DFT results

triclinic Cu2CdGeSe2S2 [P1, No. 1] by PBEsol => atomic volume 21 Å³ per atom
SrCaPt3Zn [R3m], +1.5% uniaxial strain along [1-100], other dimensions held by LDA => DOS within ~0.2 eV of EF 0.274 states/eV per atom, E(ε) − E(0) 2.977 meV atom⁻¹, σ (uniaxial, tension positive) 3.328 GPa
rhombohedral BaBi2Al2O7 [R32, No. 155], -0.75% (0001) biaxial strain by PBEsol => computed band gap 3.3 eV
cubic MgHfF6 [Fm-3m, No. 225] by LDA (remark: doubtful) => harmonic mean of the directional hole effective masses 3.266 m₀
rhombohedral ordered PbS0.8Te0.2 [R-3m, No. 166], -1% (11-20) biaxial strain by PET-OMat-S (machine-learned potential) => E(ε) − E(0) 1.458 meV atom⁻¹, mean biaxial stress (tension positive) -0.846 GPa
tetragonal PtNi4 [I4/m, No. 87], ε = -4.5% along [110], all other strain components zero by N12 => DOS within ~0.2 eV of EF 1.462 states/eV per atom, spin polarisation near the Fermi level -70.71 %, largest on-site spin moment 0.589 Bohr magnetons
trigonal Si5C [P3m1, No. 156], at 4 GPa by HSEsol => DOS within ~0.2 eV of EF 0.050 states/eV per atom
rhombohedral ordered Ba0.5Sr0.5SeO3 [R-3, No. 148], uniaxially strained by +0.5% along [1-100] by r2SCAN (remark: without LO-TO splitting) => top zone-centre optical mode 793 cm⁻¹
tetragonal AgCu2SbTe4 [I-42m, No. 121] by r2SCAN+D3(BJ) => atomic volume 29 Å³ per atom
orthorhombic MgScInSi [Pmmm, No. 47], using the MgScInAl cell parameters by OFR2 => DOS within ~0.2 eV of EF 0.465 states/eV per atom, mean Fermi velocity ⟨vF⟩ 6.057 10⁵ m/s
MgPtCuTl [F-43m] by optPBE-vdW => formation energy from the elements -0.2 eV atom⁻¹
cubic In3Zn [Pm-3m, No. 221] by HSE06 (remark: doubtful: it includes the strain energy of another functional's geometry) => formation energy from the elements 0.1 eV atom⁻¹